Simulation summary

We ran r2SCAN+rVV10 on monoclinic CeYC$_2$Br$_2$ [Cm] and found that its ⟨V$_{Bader}$⟩(Ce) is 19.8 Å^3, its ⟨V$_{Bader}$⟩(Y) is 14.6 Å^3, its ⟨V$_{Bader}$⟩(C) is 14.3 Å^3 and its ⟨V$_{Bader}$⟩(Br) is 36.3 Å^3. When Nb4InB2P [P-6m2] is calculated with r2SCAN meta-GGA, the ⟨V$_{Bader}$⟩(Nb) is 13.9 Å^3, the ⟨V$_{Bader}$⟩(In) is 24.3 Å^3, the ⟨V$_{Bader}$⟩(B) is 12.6 Å^3 and the ⟨V$_{Bader}$⟩(P) is 18.1 Å^3. When monoclinic K$_2$Sr$_3$I$_8$ [C2/m] is calculated with r2SCAN+rVV10, the ⟨V$_{Bader}$⟩(K) is 23.3 Å^3, the ⟨V$_{Bader}$⟩(Sr) is 20.4 Å^3 and the ⟨V$_{Bader}$⟩(I) is 58.8 Å^3. When tetragonal AgPdTe [P4/nmm] is calculated with r2SCAN meta-GGA, the ⟨V$_{Bader}$⟩(Ag) is 19.1 Å^3, the ⟨V$_{Bader}$⟩(Pd) is 16.6 Å^3 and the ⟨V$_{Bader}$⟩(Te) is 26.2 Å^3. We ran r2SCAN meta-GGA on ScZrAl4 [F-43m] and found that its ⟨V$_{Bader}$⟩(Sc) is 12.3 Å^3, its ⟨V$_{Bader}$⟩(Zr) is 18.4 Å^3 and its ⟨V$_{Bader}$⟩(Al) is 18.9 Å^3. We ran r2SCAN meta-GGA on Ir2AuGa2 [P4/mbm] and found that its ⟨V$_{Bader}$⟩(Ir) is 18.1 Å^3, its ⟨V$_{Bader}$⟩(Au) is 18.5 Å^3 and its ⟨V$_{Bader}$⟩(Ga) is 10.8 Å^3. When Pt3Ag [P4/mmm] is calculated with r2SCAN meta-GGA, the ⟨V$_{Bader}$⟩(Pt) is 16.1 Å^3 and the ⟨V$_{Bader}$⟩(Ag) is 14.7 Å^3. We ran r2SCAN meta-GGA on monoclinic MnCuAu$_4$ [C2/m] and found that its ⟨V$_{Bader}$⟩(Mn) is 10.8 Å^3, its ⟨V$_{Bader}$⟩(Cu) is 11.5 Å^3 and its ⟨V$_{Bader}$⟩(Au) is 18.8 Å^3. We ran r2SCAN+U on Mn(PO4)(OH) [P-1] and found that its ⟨V$_{Bader}$⟩(Mn) is 6.5 Å^3, its ⟨V$_{Bader}$⟩(H) is 1.7 Å^3, its ⟨V$_{Bader}$⟩(P) is 2.7 Å^3 and its ⟨V$_{Bader}$⟩(O) is 13.8 Å^3. When monoclinic antimonyl bromide [C2/m] is calculated with r2SCAN+rVV10, the ⟨V$_{Bader}$⟩(Sb) is 21.4 Å^3, the ⟨V$_{Bader}$⟩(O) is 14.1 Å^3 and the ⟨V$_{Bader}$⟩(Br) is 35.2 Å^3. When monoclinic SrCaYRuO$_6$ [Pc] is calculated with r2SCAN meta-GGA, the ⟨V$_{Bader}$⟩(Sr) is 16.0 Å^3, the ⟨V$_{Bader}$⟩(Ca) is 12.2 Å^3, the ⟨V$_{Bader}$⟩(Y) is 11.9 Å^3, the ⟨V$_{Bader}$⟩(Ru) is 9.8 Å^3 and the ⟨V$_{Bader}$⟩(O) is 13.7 Å^3. We ran r2SCAN+rVV10 on orthorhombic CsRb$_2$IrBr$_6$ [Pmmn] and found that its ⟨V$_{Bader}$⟩(Cs) is 38.2 Å^3, its ⟨V$_{Bader}$⟩(Rb) is 28.9 Å^3, its ⟨V$_{Bader}$⟩(Ir) is 16.4 Å^3 and its ⟨V$_{Bader}$⟩(Br) is 37.0 Å^3.